{"formula": "substitutional N on an O site with added F near the amorphous SiO2/amorphous InGaZnO4 interface", "case": "a-InGaZnO4 side of interface 1, d = 3.0 Å", "xc": "DFT-HSE06", "remark": "one site in one model; a metastable level; the glass itself may hold the carrier; includes a wider rearrangement of the stack; an unsure charge correction; its depth differs with its charge; this method missed its lab check", "transition level above valence band of amorphous InGaZnO4 (+6/+5) [eV]": 1.96, "transition level above valence band of amorphous InGaZnO4 (+3/+2) [eV]": 1.94, "transition level above valence band of amorphous InGaZnO4 (+2/+1) [eV]": 2.48}